When the HCl adsorbate on the silicon-terminated (10-12) face of TaSi2 already covered by 5.9 additional silicon atoms per square nanometer (surface cell area 1.53 nm²) is calculated with rev-vdW-DF2 (remark: the search may have missed a lower arrangement of the layer), the Cl-H bond length within the adsorbate is 1.31 Å.